First-principles data

1. ScAuS2 (space group R3m): PBEsol energy of formation -1.12 eV/atom
2. CoGe2Al6 (space group P-62m): r2SCAN resistivity from phonons at 300 K (in the basal plane) 24.15 μΩ cm, resistivity from phonons at 300 K (along c) 8.115 μΩ cm, electron-phonon coupling constant λ 0.330, electrons' mean free path at 300 K 14.06 nm
3. KCO<sub>3</sub> (potassium peroxydicarbonate) (space group #167): SevenNet-l3i5 (machine-learned potential) bulk modulus 16 GPa
4. HfAg<sub>2</sub> (space group #191): LDA density of states within about 0.2 eV of the Fermi level 0.618 states/eV per atom, mean Fermi velocity 5.271 10⁵ m/s
5. Hf<sub>2</sub>ZrRh (space group #123), under uniaxial strain of +1.6% in the [110] direction, other dimensions fixed: HSE06 (remark: without LO-TO splitting) top optical phonon 181 cm-1
6. Cd<sub>3</sub>HgSTe<sub>3</sub> (space group #6), at a pressure of 6 GPa: HSE06 (remark: without LO-TO splitting) top optical phonon 290 cm-1
7. Ti<sub>2</sub>VSn (space group #123): PET-OMat-S (machine-learned potential) shear modulus (Hill average) 49.28 GPa, Young's modulus (Hill average) 129.4 GPa, elastic constant C11 152.5 GPa, elastic constant C12 106.3 GPa, elastic constant C13 84.11 GPa, elastic constant C33 183.7 GPa
8. MgBeZn<sub>4</sub>Se<sub>6</sub> (space group #156): PBEsol volume 22.0 Å³/atom
9. AgBiF<sub>4</sub> (space group #141), (001)-plane biaxial strain: +1.6%: HSE06 calculated smallest direct gap 5.108 eV, energy relative to the unstrained cell 2.769 meV/atom, mean in-plane stress, positive in tension 1.762 GPa
10. AgAu<sub>2</sub>PSe<sub>4</sub> (space group #23), at a pressure of 1.5 GPa: PBEsol (remark: without LO-TO splitting) top optical phonon 401 cm-1
11. Co<sub>3</sub>NiSi<sub>8</sub> (space group #221), (110)-plane biaxial strain: +3%: GFN1-xTB (tight binding) energy relative to the unstrained cell 11.55 meV/atom, mean in-plane stress, positive in tension 4.057 GPa
12. PdAuAgGa (space group I-4m2): PET-OMat-S (machine-learned potential) lowest optical phonon at the zone centre (negative if imaginary) 61.51 cm⁻¹